| Compound | Symmetry | System | Method | Remark | Result |
|---|---|---|---|---|---|
| adsorbed CHC on Al-terminated RuAl(100) | - | - | optB88-vdW//rev-vdW-DF2 | the same calculation in rev-vdW-DF2 missed its lab check | formation energy relative to CH4(g) and H2(g) 3.39 eV |
| CCHCC on W(110) | - | - | RPBE//rev-vdW-DF2 | the same calculation in rev-vdW-DF2 missed its lab check | formation energy relative to CH4(g) and H2(g) 4.52 eV |
| N-doped amorphous In-Zn-O (one N_O, In:Zn = 1:1) | - | at an O site originally bonded to In at 2.08 Å, In at 2.09 Å, In at 2.26 Å, In at 2.33 Å, Fermi level at the conduction band minimum, against ½N2 and ½O2 | HSE06 (relaxed in HSE06) | a learned potential made the glass; not checked against measurements, and a related check on crystals missed; one site in one model | formation energy in charge state 0 5.17 eV |
| CH2C(C)CH adsorbed on the Ru(0001) surface precovered with 3.9 × 10^14 O atoms/cm² | - | 1.02 nm² cell | RPBE//rev-vdW-DF2 | the same calculation in rev-vdW-DF2 missed its lab check on clean surfaces | formation energy relative to CH4(g) and H2(g) 6.19 eV; ΔE_ads relative to the clean surface (positive = weaker adsorption) 0.78 eV |
| CH2C(O)CHC(CH)O adsorbed on Rh(111) already carrying 6.0 CO adsorbates per square nanometre | - | 1.01 nm² cell | rev-vdW-DF2 | this method missed its lab check on clean surfaces | formation energy taking CH4(g), H2O(g) and H2(g) as reference states 5.93 eV; ΔE_ads relative to the clean surface (positive = weaker adsorption) 0.39 eV |
| self-trapped holes (a peroxide at charge +2) in amorphous In-Ga-Zn oxide (In:Ga:Zn = 1:4:1) | - | mean over sites at the top of the valence band, Fermi level at the conduction band minimum, against the perfect film | r2SCAN | a learned potential made the glass; not checked against measurements, and a related check on crystals missed | formation energy in charge state +2 3.67 eV |
| an interstitial N2 molecule in amorphous In-Ga-Zn oxide (In:Ga:Zn = 3:1:1) | - | at a site beside a void where it rests at charge 0 as an N2 molecule, with N bonded to Zn at 2.47 Å, and N bonded to no metal, Fermi level at the conduction band minimum, against N2 gas | HISS | a learned potential made the glass; not checked against measurements; without dispersion; one site in one model | formation energy in charge state 0 1.35 eV |
| Hf(HN(CH3)2)Cp(NH) adsorbed on Hf/N-terminated HfN(100) | - | - | optB88-vdW//rev-vdW-DF2 | the same calculation in rev-vdW-DF2 missed its lab check; the program warned about an electronic state | formation energy relative to Hf(s), CH4(g), NH3(g) and H2(g) 4.01 eV |
| NiSi (nickel monosilicide) | Pnma, #62 | neutral vacancy on the Si sublattice | r2SCAN | not checked against measurements | E_f (bulk Si reference) 1.65 eV |
| N_O in amorphous In-Ga-Zn-O (In:Ga:Zn = 2:1:3) | - | at an O site originally bonded to In at 2.05 Å, Zn at 2.16 Å, In at 2.28 Å, In at 2.29 Å, Fermi level at the conduction band minimum, against ½N2 and ½O2 | DD-PBE0 | a learned potential made the glass; not checked against measurements, and a related check on crystals missed; one site in one model | formation energy in charge state +1 5.51 eV; formation energy in charge state -1 3.84 eV |
| surface-bound C2 on PtSi (011) in the b < a < c axis setting, Si-terminated | - | - | r2SCAN+rVV10//rev-vdW-DF2 | the same calculation in rev-vdW-DF2 missed its lab check | formation energy relative to CH4(g) and H2(g) 5.33 eV |
| Mo(CH2CHCH2)2 on Mo(110) | - | - | r2SCAN+rVV10//rev-vdW-DF2 | the same calculation in rev-vdW-DF2 missed its lab check | energy of formation from Mo(s), CH4(g) and H2(g) 3.42 eV |
| vacant Si site near the SiO2/Si(001) interface (structural model 3) | - | 8.8 Å into the Si from interface 2, at a site bonded to 4 Si, Fermi level at the VBM of Si, against Si | HSE06 | one site in one model; the defect moves or rebonds away from this site; not checked against measurements | defect formation energy in charge state -1 4.65 eV |
| one added water molecule (whole or as two hydroxyls) in amorphous In-Ga oxide (In:Ga = 3:1) | - | at a site beside a void where it rests at charge 0 as two hydroxyls, with O bonded to In at 2.08 Å, In at 2.18 Å, and O bonded to Ga at 2.02 Å, In at 2.11 Å, Fermi level at the conduction band minimum, against water vapour | DD-PBE0 | a learned potential made the glass; not checked against measurements, and a related check on crystals missed; without dispersion; one site in one model | formation energy in charge state 0 -0.56 eV |
| SiHOCH3 adsorbed on Si-terminated ZrSi2(021) (axes c < a < b) | - | - | r2SCAN+rVV10//rev-vdW-DF2 | the same calculation in rev-vdW-DF2 missed its lab check | E_f (vs. CH4(g), H2O(g), SiH4(g), H2(g)) -0.47 eV |
| CCHN on Al/Ni-terminated NiAl(110) | - | - | rev-vdW-DF2 | this method missed its lab check | formation energy taking CH4(g), NH3(g) and H2(g) as reference states 3.61 eV |